First-principles data

Q: What does r2SCAN give for diffusion of the interstitial C along the Σ5 (310)[001] symmetric tilt grain boundary in fluorite CoSi2 (remark: not checked against measurements; the defect's lowest form includes an antisite, and might come apart; some host atoms leave their sites in the lowest form)?
A: The migration barrier along the easiest direction, referenced to bulk is 0.14 eV and the migration barrier in the easiest direction minus the bulk's, plus the segregation energy is -1.19 eV.